DFT results

- BMgO10P3 (space group C2): HSE06 calculated direct gap E$_{g}$^dir 6.91 eV, density 2.63 g/cm3
- Na3CoF6 (space group R-3): r2SCAN+U maximum on-site magnetic moment 3.16 Bohr magnetons, spontaneous magnetization 0.00 T, FM stabilisation energy against the most favourable competing order -1 meV per magnetic atom